First-principles data

Compound	Symmetry	Case	Method	Remark	Theoretical energy band gap [eV]	experiment
HfPd5In4	P4/mmm	(110) surface, 7.0 Å film	HSE	-	0.00	-
Ti2Ge(001) surface	I4/mmm	21.4 Å film	HISS	-	0.00	-
Sr2PtZn(100) surface	P2_1/m	11.5 Å film	HSE12	-	0.00	-
Cu3Sn2Bi(10-10) surface	P6_3/mmc	7.3 Å film	HISS	-	0.00	-
InGa3P3As	R3m	(11-20) surface, 9.9 Å film	MS0	-	1.20	-
Ga4NAs2Sb	Fmm2	-	GGA-PBEsol	-	0.24	-
HfNb2Ga3	P2/m	-	HSE	-	0.00	-
TaNO	I41md	(110) surface, 9.7 Å film	HSE	-	3.20	bulk TaNO (P21/c): band gap = 2.4 eV (powder, metal-loaded photocatalyst)
Ta2MoAl8Ni	P3m1	-	GGA-PBEsol	-	0.00	-
Sc6Rh5Ge	Immm	-	HSE03	-	0.00	-
MnAlSi	Pnma	-	HSE	-	1.99	-
Ta5Ru(110) surface	P4/mmm	6.8 Å film	HSE	-	0.00	-
α′-Ag3In(111) surface	-	9.6 Å film	sX-LDA	-	0.00	-
ordered Ga0.6Al0.4As	I-4m2	-	HSE03	-	1.67	Ga0.6Al0.4As (alloy, F-43m): band gap = 1.92 eV (film, 296 K, band-edge photoluminescence peak energy, composition by AES)
Sn(0001) surface	P6_3/mmc	7.6 Å film, hydrogen-capped	r²SCAN	-	0.53	bulk Sn (α, Fd-3m): band gap = 0.0 eV (0 K)
Mg6Si2SO	C2/m	-	revTPSS	-	0.00	-
La6NiSn2	Fm-3m	(111) surface, 5.9 Å film	HSE	-	0.00	-
Sc2MnRh3(100) surface	Cmmm	6.5 Å film	HSE	-	0.00	-
Sc4PtNi3(11-20) surface	R-3m	6.7 Å film	HSE	-	0.00	-
Li2Cu2TiS4(001) surface	I-42m	11.2 Å film	r2SCAN+rVV10	-	1.90	-
V3PdCu	I4mm	-	optB86b-vdW	-	0.00	-
V2CS2	P-3m1	-	HSE06+D3(BJ)	-	0.00	-
Ag2SnGeSi2P6	P1	-	HISS	doubtful	0.62	-
InSb2O4Br	P4/mmm	-	HSE12	-	2.03	-